gaseous Mo(OSiH3)(OH)Cl4 by ωB97X-D3(BJ) => μ_tot 1.50 D
zinc-blende indium monophosphide in F-43m, vacant indium site (VIn), charge -2, spin 1/2, about C3v symmetry, nucleus: In with 4 P at 2.51 to 2.59 Å, 4.9 Å from the atom with the most spin, mean of 6 alike by hybrid DFT (HSE06) => net spin within the atom's Voronoi cell 0.000 electrons
clean Si(100)-p(2×2) surface with asymmetric dimers, C atom (in C3H9Si; bonded to 3 H and Si; one of 3 alike) of reacted SiMe3F (split into C3H9Si (on Si) and F (on Si)), 0.85 nm⁻² coverage by r²SCAN ΔSCF on r²SCAN+rVV10 geometries (remark: its lab check passed, but had no case like this; other products may be lower) => C 1s XPS binding energy referred to the vacuum level of the surface before adsorption and calibrated to a single measured peak 289.07 eV
a-InGaZnO (In:Ga:Zn = 4:2:3), In atom (bonded to 5 O and 1 H; to 5 O without the defect; 2.09 Å from the defect) at interstitial H (charge -1; as H on metal; nearest metals In at 1.7 Å, In at 2.1 Å, Zn at 2.9 Å, Ga at 3.0 Å and In at 3.1 Å) by DFT (r2SCAN) (remark: not checked against measurements; a learned potential made the glass; usually not the lowest form at this charge; without the cell's charged background, about 0.2 eV higher per unit of positive charge; with the core hole its sign may differ) => In 1s XPS binding energy shift (initial-state approximation) referenced to the mean of all In sites in the defect-free film 0.10 eV, initial-state In 1s core-level binding energy shift relative to the same atom in the defect-free structure 0.18 eV
bilayer of α-In2Se3 (fourfold side down) on α-In2Se3 (fourfold side up) in AcBbA AbBcA stacking, stacking notation starts at the bottom, capitals mark anions by rev-vdW-DF2 (remark: not checked against measurements; a layer's own planes slip at some shifts, so it may keep its form only by symmetry; sensitive to the choice of valence shells) => total energy with respect to the AcBbA BcCaB configuration 93.11 meV per unit cell, vertical separation between the closest atomic planes of neighboring layers 3.827 Å
alpha-quartz silicon(IV) oxide, vacancy–zirconium defect pair (VO–ZrSi), charge +1, spin 1/2, about C1 symmetry, nucleus: O with 2 Si at 1.58 to 1.64 Å, 1.58 Å from the atom with the most spin by PBEsol on HSE06 geometries (remark: this charge is never the stable one) => ¹⁷O A_iso -34.6 MHz, ¹⁷O anisotropic hfi parameter (A∥ − a)/2 -11.8 MHz, ¹⁷O quadrupolar coupling constant CQ -5.01 MHz, net spin within the atom's Voronoi cell 0.076 electrons
free-standing pristine monolayer 1H-MoS2, in a periodic sheet of 81 atoms by r²SCAN+rVV10 => net spin magnetic moment μs 0.00 μ_B, radius of the widest straight channel through the sheet (to the nuclei) 1.83 Å
wz-AlN:Sr,Sn with 12.5% Sr and 12.5% Sn as percentages of all cation sites, σ = 0, monodomain, single SQS configuration, Al36Sr6Sn6N48 by hybrid DFT (HSE06) (remark: not checked against measurements) => C11 292 GPa, C12 121 GPa, C13 99 GPa, C33 289 GPa, C44 84 GPa
F on O's site in amorphous InGaZnO4, at an O site originally bonded to Ga at 1.81 Å, Zn at 2.00 Å, In at 2.10 Å, Fermi level at the conduction band minimum, against ½F2 and ½O2 by HSE06 (relaxed in HSE06) (remark: a learned potential made the glass; not checked against measurements; one site in one model) => formation energy of the defect in the +1 charge state -0.78 eV
CH3CH2CH2(a) → CH3CHCH2(a) + H(a) on NiAl(110)-Al/Ni by harmonic transition-state theory on optB88-vdW//rev-vdW-DF2 (remark: the same calculation in rev-vdW-DF2 missed its lab check on barriers) => lg(k_fwd/s⁻¹) at 200 °C 6.1, lg(k_fwd/s⁻¹) at 300 °C 7.3, lg(k_fwd/s⁻¹) at 400 °C 8.1, base-10 logarithm of the per-site reverse rate constant in s⁻¹ at 300 °C and unit coverages 7.7
amorphous In-Ga-Zn oxide (In:Ga:Zn = 10:1:1), In atom (with a share of the trapped electrons; neighbours O at 2.11, 2.14, 2.24, 2.29 and 2.31 Å; nearest metal In at 2.88 Å; 1.91 Å from the defect) at an O vacancy (charge 0; the missing O was bonded to 3 In; nearest metals In at 1.3 Å, In at 1.9 Å, In at 2.5 Å, In at 3.6 Å and In at 3.6 Å) by DFT (r2SCAN) (remark: not checked against measurements; a learned potential made the glass; includes a lasting rearrangement of the glass; with the core hole its sign may differ) => In 1s XPS binding energy shift (initial-state approximation) referenced to the mean of all In sites in the defect-free film 0.12 eV, initial-state In 1s core-level binding energy shift relative to the same atom in the defect-free structure 0.74 eV
gas-phase reaction Ti(CH3CH(CH3)O)4 → Ti(CH3CH(CH3)O)3(CH3) + CH3CHO by PBE0-D3(BJ) => size of the transition state's single imaginary frequency 210 cm-1, C–C distance at the transition state (breaking bond) 2.41 Å, Ti–O distance in the transition state, breaking bond 2.162 Å, Ti–C distance in the transition state, forming bond 2.219 Å
(0001)-oriented β-Si3N4 with surface concentrations of 6.0 × 10¹⁴ NH2/cm² and 6.0 × 10¹⁴ NH/cm², C atom (in C12H30HfN3; bonded to 3 H and C; one of 6 alike) of the adsorbed product of the step N-H* + Hf(NEt2)4 → N-Hf(NEt2)3* + HNEt2, 0.67 nm⁻² coverage by r²SCAN ΔSCF on r²SCAN+rVV10 geometries (remark: its lab check passed, but had no case like this; the product may have lower forms) => C 1s XPS binding energy referred to the vacuum level of the surface before adsorption and calibrated to a single measured peak 288.85 eV
gaseous TiCl3(NH2), name: amidotrichlorotitanium by r²SCAN-D4//ωB97X-D3(BJ) (remark: not checked against measurements) => vertical IE 10.07 eV, adiabatic IE 9.63 eV, vertical electron affinity EA_v 1.33 eV, electron affinity (adiabatic) 1.86 eV, VDE of the anion 2.21 eV
pseudomorphic V on Pt(110), 2 monolayers by r²SCAN+rVV10 (remark: the slab's magnetism may be an artefact) => E_vac − EF 3.76 eV, shortest bond from the contact layer to a substrate Pt atom 2.62 Å, Bader charge per atom in the first layer 0.72 e, magnitude of the Hirshfeld spin moment per top-layer atom 2.41 μ_B, d-band center of the top layer relative to the Fermi level 0.89 eV
gas-phase reaction Mo(NEtMe)5 → Mo(NEtMe)4 + NEtMe by ωB97M-V//PBE0-D3(BJ) (remark: not checked against measurements) => bond dissociation enthalpy at 298 K 108.8 kJ/mol, Gibbs energy change on reaction at 298 K and 1 bar 45 kJ/mol, Gibbs energy change on reaction at 500 K and 1 bar 4 kJ/mol, Gibbs energy change on reaction at 700 K and 1 bar -36 kJ/mol
NH2/H-terminated AlN(10-10) (one NH2 on each top-layer Al, one H on each top-layer N), surface N atom (bonded to 2 H and Al, and to Al of the adsorbate; donating 2 H bonds to N; level with the adsorbate-free surface's top heavy atom) beside the adsorbed product of the step N-H* + AlMe2(OiPr) → N-AlMe(OiPr)* + CH4, 1.08 nm⁻² coverage by r²SCAN ΔSCF on r²SCAN+rVV10 geometries (remark: its lab check passed, but had no case like this; the product may have lower forms) => N 1s XPS binding energy referred to the vacuum level of the surface before adsorption and calibrated to a single measured peak 402.67 eV, N 1s chemical shift referenced to the substrate's own N 1s line 1.81 eV, initial-state contribution to the substrate-referenced nitrogen 1s binding-energy shift 0.79 eV, relaxation contribution to the N 1s chemical shift with respect to the substrate peak 1.02 eV
CH3CH(CH3)NCCH3(a) → CH3CH(CH3)NCCH2(a) + H(a) on NiSi(111)-Ni/Si by optB88-vdW//rev-vdW-DF2 (remark: not checked against measurements) => ΔE of reaction with adsorbates at infinite separation 0.04 eV
gaseous Ga(CF3), name: (trifluoromethyl)gallium by ωB97M-V//ωB97X-D3(BJ) => Ga(4s) character of the hole left by vertical ionisation 25 %, Ga(4p) character of the hole left by vertical ionisation 24 %, F(2p) character of the hole left by vertical ionisation 18 %, C(2p) character of the hole left by vertical ionisation 16 %, C(2s) character of the hole left by vertical ionisation 10 %, fraction of the vertically ionized orbital outside the occupied free-atom shells 6 %
post-reactive complex for IrF6 + Al(C2H5)3 → Ir(C2H5)F5 + Al(C2H5)2F (ligand exchange, gas phase), S = 3/2 by r²SCAN-D4//ωB97X-D3(BJ) (remark: not checked against measurements; strong spin-orbit coupling is left out) => enthalpy relative to the separated reactants at 298 K -511.9 kJ/mol
a shorted capacitor of polar (Pca21) Hf0.5Zr0.5O2 (111) between Al(111) electrodes, 6 cation planes thick, ordered alloy, fcc Al strained to fit the film, abrupt single-domain model, polarization counted from cubic fluorite by HSE06 band edges on the r²SCAN+rVV10 line-up (remark: this method missed its lab check) => Schottky barrier for electrons ΦBn (P away from the contact) 1.43 eV, electron barrier height for polarization directed toward the interface 1.50 eV, hole barrier Φh at the interface with negative bound polarization charge 4.32 eV, EF − EV at the interface that the polarisation points towards 4.24 eV
aqueous cleavage of the Si-O bond of Si(OH)2-O in the ring Si(OH)2O(Si(OH)2O)3 (a cluster model of SiO2) by acid hydrolysis with H3O⁺, plus 3 explicit H2O, etchant conc. 1 M, proceeding associatively by LC-ωPBE-D3(BJ)/SMD//B3LYP-D4 (remark: this method missed its lab check; probably too high, as the hydronium must stay beside the bond) => ΔG of the reactant complex vs. separated reactants (25 °C) 18.7 kJ/mol, Gibbs free energy of the first intermediate (adduct) relative to the separated reactants at 25 °C 73.2 kJ/mol, relative Gibbs energy of the adduct INT2 (25 °C, separated reactants as zero) 82.2 kJ/mol, ΔG(isolated reactants → TS3) at 25 °C with Si-O bond breaking and H transfer in TS3 87.9 kJ/mol, ΔGPC relative to isolated reactants (T = 25 °C) 41.9 kJ/mol
boron-doped wurtzite AlN (20.8% of cation sites), 0 GPa, Al38B10N48 quasirandom supercell, single configuration by r²SCAN+rVV10 => static k value perpendicular to the c-axis at fixed strain 8.82, static k value along c at fixed strain 10.56
Mg/O co-substituted wurtzite Al0.67Sc0.33N (4.17% of cation sites Mg, 4.17% of anion sites O), stress-free, single Al30Sc16Mg2N46O2 special quasirandom structure, lowest-barrier path found without constraints for polarization reversal in 48 formula units by r²SCAN+rVV10 => transition-state cell volume normalized per cation site 22.06 Å3, c/a (TS) 1.277, calculated band gap (at the transition state) 2.05 eV